Computed values

Compound & Symmetry & Case & Theory & Remark & Result \\
\hline
Sr$_2$As$_2$O$_2$Te$_3$ & C2/m, no. 12 & - & r²SCAN & doubtful & mean high-frequency relative permittivity 16.26; n$_{avg}$ (long-wavelength limit, mean over directions) 4.032 \\
AgIrS$_2$ & P-3m1, no. 164 & at the lattice parameters of NaIrS$_2$ & GAM & doubtful & mean high-frequency relative permittivity 14.59; n$_{avg}$ (long-wavelength limit, mean over directions) 3.820 \\
YAgSe$_2$ & P-42$_1$m, no. 113 & - & GGA-PBEsol & doubtful & mean high-frequency relative permittivity 9.606; Tr(κ$_L$)/3 at 300 K 1.766 W m-1 K-1; lattice contribution to the thermal conductivity normal to the c axis at 300 K 1.826 W m-1 K-1; lattice thermal conductivity κ$_L$ along c at 300 K 1.647 W m-1 K-1; average κ$_L$ at 300 K (isotopically pure) 1.775 W m-1 K-1; n$_{avg}$ (long-wavelength limit, mean over directions) 3.099 \\
ScBiAs$_2$O$_8$ & Pnc2, no. 30 & - & r²SCAN & - & mean high-frequency relative permittivity 4.536; n$_{avg}$ (long-wavelength limit, mean over directions) 2.130 \\
Na$_3$GaI$_4$ & I4/mmm, no. 139 & - & r²SCAN & - & mean high-frequency relative permittivity 4.267; n$_{avg}$ (long-wavelength limit, mean over directions) 2.066; signed birefringence (n$_ε$ − n$_ω$) -0.143 \\
CdCN$_2$ & R-3m, no. 166 & (0001)-plane biaxial strain: +1% & LDA & - & mean high-frequency relative permittivity 4.578; n$_{avg}$ (long-wavelength limit, mean over directions) 2.139; signed birefringence (n$_ε$ − n$_ω$) 0.723 \\
LaYO$_3$ & P2/m, no. 10 & - & GAM & - & mean high-frequency relative permittivity 4.562; n$_{avg}$ (long-wavelength limit, mean over directions) 2.136 \\
AlO & Imm2 & - & r2SCAN+D3(BJ)-ATM & - & mean high-frequency relative permittivity 4.042; n$_{avg}$ (long-wavelength limit, mean over directions) 2.010 \\
BaAg2SiS3Se & Cm & - & HLE16 & - & mean high-frequency relative permittivity 4.613; n$_{avg}$ (long-wavelength limit, mean over directions) 2.148 \\
CsYIn$_2$Br$_6$ & R3, no. 146 & - & r²SCAN & - & mean high-frequency relative permittivity 3.468; n$_{avg}$ (long-wavelength limit, mean over directions) 1.862 \\
Be$_3$Zn$_3$S$_5$Se & P3m1, no. 156 & (0001)-plane biaxial strain: +1% & r2SCAN+D3(BJ) & - & mean high-frequency relative permittivity 5.298; n$_{avg}$ (long-wavelength limit, mean over directions) 2.302; signed birefringence (n$_ε$ − n$_ω$) 0.017 \\
Ag$_3$AlGa$_2$O$_6$ & C2/m, no. 12 & -1% uniaxial strain parallel to [001] & GGA-PBEsol & doubtful & mean high-frequency relative permittivity 6.200; n$_{avg}$ (long-wavelength limit, mean over directions) 2.490 \\